Calculated properties

SmMnTeO6 (Cc) / HSE06 (remark: 4f levels left out) / computed direct band gap 3.03 eV / computed E_gap with SO coupling 2.89 eV
Li3MgRh2O6 (C2/m) / HSE06 / computed direct band gap 0.98 eV
NaPaTiO5 (C2/c) / HSE06 / computed direct band gap 5.39 eV / computed E_gap with SO coupling 5.10 eV / computed minimum direct band gap with spin-orbit coupling 5.10 eV
Sr3Hf2TiO9 (P-3m1) / GW (G₀W₀@r2SCAN) / computed direct band gap 5.11 eV / QP weight at the VBM 0.76 / CBM quasiparticle weight Z 0.77 / computed E_gap with SO coupling 4.90 eV / computed minimum direct band gap with spin-orbit coupling 5.09 eV
ThSbNSe2 (P4/nmm) / HSE06 / computed direct band gap 0.14 eV / computed E_gap with SO coupling 0.00 eV
MnP2O8 (C2/c) / HSE06 / computed direct band gap 3.37 eV
BaCoF5 (P212121) / HSE06 / computed direct band gap 4.27 eV
Na2TbYSe4 (P2/m) / HSE06 (remark: 4f levels left out) / computed direct band gap 2.63 eV
ordered Sr0.5Ca0.5CuP (P-3m1) / HSE06 / computed direct band gap 1.15 eV / computed E_gap with SO coupling 0.38 eV / computed minimum direct band gap with spin-orbit coupling 1.14 eV
Rb3HoSc2Te6 (C2/m) / HSE06 (remark: 4f levels left out) / computed direct band gap 2.41 eV
LiGaUCl6 (P-31c) / r2SCAN+U / computed direct band gap 1.67 eV / computed E_gap with SO coupling 1.30 eV
Cs2Se4S (P-1) / HSE06 / computed direct band gap 1.50 eV / computed E_gap with SO coupling 1.46 eV